Computed values

Compound  Symmetry  Functional  Result
Y$_{6}$Mg$_{5}$Au  Cmmm  r2SCAN  interband ε2 (0.5 eV) 49; interband ε2 (0.75 eV) 31; interband ε2 (1 eV) 22; interband ε2 (1.25 eV) 19; interband ε2 (1.5 eV) 19; interband ε2 (2 eV) 17
La$_{3}$MgN  Cmmm  r2SCAN+rVV10  interband ε2 (3 eV) 6.2; interband ε2 (5 eV) 4.6
Pd$_{8}$CuSb$_{2}$  Immm  r2SCAN  interband ε2 (0.5 eV) 58; interband ε2 (0.75 eV) 48; interband ε2 (1 eV) 51; interband ε2 (1.25 eV) 35; interband ε2 (1.5 eV) 25; interband ε2 (2 eV) 18
RhZnGa$_{2}$  Cmcm  r2SCAN  interband ε2 (3 eV) 17; interband ε2 (5 eV) 11
HfCoIn$_{5}$  P4/mmm  r2SCAN  interband ε2 (3 eV) 18; interband ε2 (5 eV) 10
SrCaIr2N2  P-4m2  r2SCAN  interband ε2 (0.5 eV) 31; interband ε2 (0.75 eV) 23; interband ε2 (1 eV) 14; interband ε2 (1.25 eV) 11; interband ε2 (1.5 eV) 7.8; interband ε2 (2 eV) 4.0
Y$_{2}$Mg$_{3}$Zn$_{3}$  R3m  r2SCAN  interband ε2 (0.5 eV) 24; interband ε2 (0.75 eV) 16; interband ε2 (1 eV) 24; interband ε2 (1.25 eV) 30; interband ε2 (1.5 eV) 21; interband ε2 (2 eV) 15
Sc$_{6}$GaAs$_{2}$S$_{3}$  C2/m  r2SCAN  interband ε2 (3 eV) 7.8; interband ε2 (5 eV) 7.3